Calculated properties

ZnPt₅ in C2/m; r2SCAN meta-GGA; Pt–Zn nearest-neighbor distance 2.68 angstrom; distance between nearest platinum atoms 2.73 angstrom
Zn₂NiCa₂ in C2/m; r2SCAN meta-GGA; Ni–Zn nearest-neighbor distance 2.43 angstrom; Ca–Zn nearest-neighbor distance 2.98 angstrom; Ca–Ni nearest-neighbor distance 3.02 angstrom
PdFr₂As₂ in Cmcm; r2SCAN+rVV10; distance between nearest arsenic atoms 2.40 angstrom; Pd–As nearest-neighbor distance 2.51 angstrom; Fr–Pd nearest-neighbor distance 3.55 angstrom; Fr–As nearest-neighbor distance 3.73 angstrom
Ag₂CuPd₅ in I4/mmm; r2SCAN meta-GGA; Pd–Ag nearest-neighbor distance 2.71 angstrom; Pd–Cu nearest-neighbor distance 2.71 angstrom; distance between nearest palladium atoms 2.71 angstrom
IrAgCsF₆ in C2; r2SCAN meta-GGA; Ir–F nearest-neighbor distance 1.93 angstrom; Ag–F nearest-neighbor distance 2.40 angstrom; Cs–F nearest-neighbor distance 2.97 angstrom
Rh₇Ca₃B₂ in R3̄m; r2SCAN meta-GGA; Rh–B nearest-neighbor distance 2.15 angstrom; distance between nearest rhodium atoms 2.67 angstrom; Ca–Rh nearest-neighbor distance 3.08 angstrom; distance between nearest calcium atoms 3.16 angstrom
NaPbScCl6 in P-31c; r2SCAN+rVV10; Sc–Cl nearest-neighbor distance 2.49 angstrom; Na–Cl nearest-neighbor distance 2.82 angstrom; Pb–Cl nearest-neighbor distance 2.88 angstrom
PtRh₂Mg in Imma; r2SCAN meta-GGA; Mg–Pt nearest-neighbor distance 2.72 angstrom; Mg–Rh nearest-neighbor distance 2.72 angstrom; distance between nearest rhodium atoms 2.72 angstrom
AgTlLiCl₃ in P2₁/m; r2SCAN+rVV10; Li–Cl nearest-neighbor distance 2.35 angstrom; Ag–Cl nearest-neighbor distance 2.53 angstrom; Tl–Cl nearest-neighbor distance 3.09 angstrom
Cu2AuSiS4 in I-42m; r2SCAN meta-GGA; Si–S nearest-neighbor distance 2.14 angstrom; Cu–S nearest-neighbor distance 2.29 angstrom; Au–S nearest-neighbor distance 2.48 angstrom
SnRuZr in P4/nmm; r2SCAN meta-GGA; Ru–Sn nearest-neighbor distance 2.75 angstrom; Zr–Ru nearest-neighbor distance 2.78 angstrom
Mo₂PmRbO₈ in P3̄m1; r2SCAN meta-GGA; Mo–O nearest-neighbor distance 1.72 angstrom; Pm–O nearest-neighbor distance 2.33 angstrom; Rb–O nearest-neighbor distance 3.03 angstrom
NiIr2Cu in P4mm; r2SCAN meta-GGA; Ni–Cu nearest-neighbor distance 2.48 angstrom; Ni–Ir nearest-neighbor distance 2.57 angstrom; Ir–Cu nearest-neighbor distance 2.64 angstrom
Sn₃IrLa₂ in Cm; r2SCAN meta-GGA; Ir–Sn nearest-neighbor distance 2.64 angstrom; La–Ir nearest-neighbor distance 3.01 angstrom; La–Sn nearest-neighbor distance 3.26 angstrom
Sr2Pd2Cu15 in R-3m; r2SCAN meta-GGA; distance between nearest copper atoms 2.45 angstrom; distance between nearest palladium atoms 2.59 angstrom; Sr–Pd nearest-neighbor distance 2.97 angstrom
Cr₃CoY₄O₁₂ in P1̄; r2SCAN+U; Co–O nearest-neighbor distance 1.94 angstrom; Cr–O nearest-neighbor distance 1.96 angstrom; Y–O nearest-neighbor distance 2.23 angstrom
SrLaIr in P21/m; r2SCAN meta-GGA; La–Ir nearest-neighbor distance 2.90 angstrom; Sr–Ir nearest-neighbor distance 3.04 angstrom
Ba5GeO4Br6 in C2/c; r2SCAN+rVV10; Ge–O nearest-neighbor distance 1.76 angstrom; Ba–O nearest-neighbor distance 2.60 angstrom; Ba–Br nearest-neighbor distance 3.16 angstrom
ZrYbRbF₇ in Cmcm; r2SCAN meta-GGA; Zr–F nearest-neighbor distance 2.04 angstrom; Yb–F nearest-neighbor distance 2.26 angstrom; Rb–F nearest-neighbor distance 2.96 angstrom
CrMoB in Pnma; r2SCAN meta-GGA; Cr–B nearest-neighbor distance 2.15 angstrom; Mo–B nearest-neighbor distance 2.32 angstrom
Sn₄Pt₂Ni in R3̄m; r2SCAN meta-GGA; Ni–Pt nearest-neighbor distance 2.58 angstrom; Pt–Sn nearest-neighbor distance 2.66 angstrom; Ni–Sn nearest-neighbor distance 2.71 angstrom
Li₂KAsSe₄ in I4̄2m; r2SCAN+rVV10; As–Se nearest-neighbor distance 2.32 angstrom; Li–Se nearest-neighbor distance 2.62 angstrom; K–Se nearest-neighbor distance 3.26 angstrom
CrPHS in R3m; r2SCAN+rVV10; P–H nearest-neighbor distance 1.42 angstrom; Cr–P nearest-neighbor distance 2.26 angstrom; Cr–S nearest-neighbor distance 2.29 angstrom
Ti₄ScS₈ in R3̄m; r2SCAN meta-GGA; Ti–S nearest-neighbor distance 2.42 angstrom; Sc–S nearest-neighbor distance 2.54 angstrom
PoO(OH)2 in P212121; r2SCAN+rVV10; O–H nearest-neighbor distance 1.00 angstrom; Po–O nearest-neighbor distance 2.08 angstrom
ZnPd₈Fe₂ in C2/m; r2SCAN meta-GGA; Fe–Pd nearest-neighbor distance 2.58 angstrom; Pd–Zn nearest-neighbor distance 2.62 angstrom
NpCa₂NaO₆ in R3; r2SCAN meta-GGA; Np–O nearest-neighbor distance 2.01 angstrom; Ca–O nearest-neighbor distance 2.30 angstrom; Na–O nearest-neighbor distance 2.33 angstrom
MgGaTiO4 in P4122; r2SCAN+U; Ga–O nearest-neighbor distance 1.87 angstrom; Ti–O nearest-neighbor distance 2.02 angstrom; Mg–O nearest-neighbor distance 2.06 angstrom
RuMgSi₄ in I4/mcm; r2SCAN meta-GGA; distance between nearest silicon atoms 2.40 angstrom; Ru–Si nearest-neighbor distance 2.52 angstrom; Mg–Ru nearest-neighbor distance 2.61 angstrom
Mg2InSi in P21/m; r2SCAN meta-GGA; In–Si nearest-neighbor distance 2.78 angstrom; Mg–Si nearest-neighbor distance 2.78 angstrom
Am₃Fe₄SrO₁₂ in Pm; r2SCAN+U; Fe–O nearest-neighbor distance 1.97 angstrom; Am–O nearest-neighbor distance 2.30 angstrom; Sr–O nearest-neighbor distance 2.46 angstrom
K₅Rb₃Cl₈ in R3̄m; r2SCAN+rVV10; K–Cl nearest-neighbor distance 3.12 angstrom; Rb–Cl nearest-neighbor distance 3.24 angstrom